Crystal & System & Functional & Remark & Result \\
\hline
NH$_2$/NH-terminated amorphous Si$_3$N$_4$ (4.3 NH$_2$/nm², 4.3 NH/nm²) & reaction [C2H3O2]* + MoO2Br2 → Br* + [C2H3O2]MoO2Br at a full inhibitor layer of acetic acid (bound by AcOH + NH2* → C2H3O2* + NH3; 4.3 per nm²), less one molecule per cell,, lateral cell area: 1.16 nm² & r²SCAN+rVV10 & not checked against measurements; from a constrained structure, not a true saddle; its edge-sharing tetrahedra may be unusually reactive; one patch of a glass that a learned potential made; the slab has a lower form & TS energy relative to separated reactants 0.80 eV; activation energy E$_a$ referenced to the adsorbed state 2.15 eV \\
bare TiN(100) slab & reaction RuO4 → RuO3* + O* at a full inhibitor layer of acetylacetone (enol) (bound by Hacac → C5H7O2* + ½ H2; 3.4 per nm²), less one molecule per cell,, lateral cell area: 1.78 nm² & rev-vdW-DF2//r²SCAN+rVV10 & not checked against measurements; from a constrained structure, not a true saddle; its electronic state is in doubt; other bonds change too & TS energy relative to separated reactants -5.54 eV; change in transition-state energy due to the inhibitor (inhibited − uninhibited, most favorable site on each) 0.08 eV \\
a-SiO$_2$ slab with 4.1 surface OH per nm² & reaction MoF6 → MoF5* + F* at a full inhibitor layer of trimethoxy(propyl)silane (bound by Si(nPr)(OMe)3 + H* → SiC5H13O2* + CH4O; 2.8 per nm²), less one molecule per cell,, lateral cell area: 1.45 nm² & HSE06-D3(BJ)//r²SCAN+rVV10 & not checked against measurements; an unconfirmed saddle; one patch of a glass that a learned potential made; the slab has a lower form & TS energy relative to separated reactants 0.45 eV; activation energy E$_a$ referenced to the adsorbed state 0.98 eV \\
clean Pt(111) surface & reaction [C6H15O3Si]* + Ru(tmm)(CO)3 → [C6H15O3Si]Ru(tmm)(CO)2* + CO (Ru(tmm)(CO)3 = tricarbonyl(trimethylenemethane)ruthenium) at a full inhibitor layer of trimethoxy(propyl)silane (bound by Si(nPr)(OMe)3 → SiC6H15O3* + ½ H2; 1.8 per nm²), lateral cell area: 1.67 nm² & rev-vdW-DF2//r²SCAN+rVV10 & not checked against measurements; an unconfirmed saddle & TS energy relative to separated reactants 1.36 eV; activation energy E$_a$ referenced to the adsorbed state 1.81 eV \\
a-Ta$_2$O$_5$ slab with 4.7 surface OH per nm² & reaction Ru(tmm)(CO)3 → Ru(tmm)(CO)2* + CO (Ru(tmm)(CO)3 = tricarbonyl(trimethylenemethane)ruthenium) at a full inhibitor layer of aniline (bound by aniline + OH* → C6H6N* + H2O; 3.9 per nm²), lateral cell area: 1.27 nm² & r²SCAN+rVV10 & not checked against measurements; from a constrained structure, not a true saddle; one patch of a glass that a learned potential made; the slab has a lower form & TS energy relative to separated reactants 3.50 eV; activation energy E$_a$ referenced to the adsorbed state 4.06 eV; change in transition-state energy due to the inhibitor (inhibited − uninhibited, most favorable site on each) 2.81 eV \\
clean Mo(110) surface & reaction SiH2(NEt2)2 → C8H21N2Si* + H* (by C-H scission; SiH2(NEt2)2 = bis(diethylamino)silane) at a full inhibitor layer of butanethiol (bound by BuSH → C4H9S* + ½ H2; 5.9 per nm²), lateral cell area: 1.54 nm² & r²SCAN+rVV10 & not checked against measurements; from a constrained structure, not a true saddle & TS energy relative to separated reactants 4.57 eV; activation energy E$_a$ referenced to the adsorbed state 5.09 eV; change in transition-state energy due to the inhibitor (inhibited − uninhibited, most favorable site on each) 7.52 eV \\
Si(100)-(2×1) with two H per dimer, one on each dimer atom & reaction [C4H9O3P]H* + HfCl4 → [C4H9O3P]HfCl3* + HCl at a full inhibitor layer of butylphosphonic acid (bound by BuPO3H2 + H* → PC4H10O3* + H2; 5.1 per nm²), less one molecule per cell,, lateral cell area: 1.18 nm² & r²SCAN+rVV10 & not checked against measurements; from a constrained structure, not a true saddle; the products lie above the transition state & TS energy relative to separated reactants 0.02 eV \\
P-doped silica glass (PSG, atomic P/Si = 1/8, Si$_{32}$P$_4$O$_{74}$ supercell) & reaction Si-O + HCl → Si-Cl + H-O of one molecule with one Si-O bond, one scissile bond of 1.63 Å selected for a low-lying transition state, with 4 O around the target Si and 2 Si around the leaving O, whose other bond is at 137° to it & rev-vdW-DF2 on r²SCAN+rVV10 geometries & barely checked against measurements; the glass is a bond-switching model; probably about 0.2 eV too low, to judge by coupled cluster on molecules; the highest of 2 saddles & ΔE‡ (relative to the separated gas molecule and glass) 0.69 eV; activation barrier ΔE‡ referenced to the molecule's most stable precursor state at the bond 1.07 eV \\
amorphous Al2O3 with 7.2 OH per nm² & reaction O-[C3H9Si]* + MoO2Cl2 → O-MoO2Cl* + [C3H9Si]Cl at a full inhibitor layer of (diethylamino)trimethylsilane (bound by SiMe3(NEt2) + H* → SiC3H9* + C4H11N; 2.7 per nm²), less one molecule per cell,, 1.11 nm² cell & ωB97M-V//r²SCAN+rVV10 & not checked against measurements; one patch of a glass that a learned potential made; the slab has a lower form & TS energy relative to separated reactants 0.17 eV; activation energy E$_a$ referenced to the adsorbed state 1.42 eV; reaction energy from the separated reactants to the adsorbed products -0.79 eV; reaction energy from the separated reactants to the separated products -0.26 eV \\
clean W(110) surface & reaction HfCp(NMe2)3 → C11H22HfN3* + H* (by C-H scission; HfCp(NMe2)3 = (cyclopentadienyl)tris(dimethylamido)hafnium) at a full inhibitor layer of butylamine (bound by BuNH2 → C4H10N* + ½ H2; 6.1 per nm²), less one molecule per cell,, lateral cell area: 1.48 nm² & optB88-vdW//r²SCAN+rVV10 & not checked against measurements; from a constrained structure, not a true saddle; the inhibitors move aside, over an unknown barrier & TS energy relative to separated reactants 5.01 eV; activation energy E$_a$ referenced to the adsorbed state 5.96 eV; change in transition-state energy due to the inhibitor (inhibited − uninhibited, most favorable site on each) 7.53 eV \\
Si$_4$O$_5$N$_2$ in the amorphous state & reaction Si-N + HF → Si-F + H-N of one molecule with one Si-N bond, one representative scissile bond of 1.71 Å making angles of 113° and 119° at N, first shells: 1 O and 3 N around the attacked Si, 3 Si around the leaving N & r²SCAN on r²SCAN+rVV10 geometries & barely checked against measurements; a learned potential made the glass; probably about 0.2 eV too low, to judge by coupled cluster on molecules; the attacked bond doesn't fully break & ΔE‡ (relative to the separated gas molecule and glass) 1.18 eV; activation barrier ΔE‡ referenced to the molecule's most stable precursor state at the bond 1.55 eV \\
non-crystalline SiO$_2$ with 1 mol of OH per 6 mol of Si (simulation cell Si$_{36}$O$_{75}$H$_6$) & reaction Si-OH + H2O → Si-OH + H2O of one molecule with one Si-OH bond, at a 1.62 Å scissile bond chosen as representative, where the attacked silicon has 4 O ligands and the leaving oxygen binds 1 H and 1 Si at 118° to the bond & r²SCAN on r²SCAN+rVV10 geometries & barely checked against measurements; the glass is a bond-switching model; probably about 0.2 eV too low, to judge by coupled cluster on molecules; the highest of 2 saddles & ΔE‡ (relative to the separated gas molecule and glass) 1.10 eV; activation barrier ΔE‡ referenced to the molecule's most stable precursor state at the bond 1.47 eV \\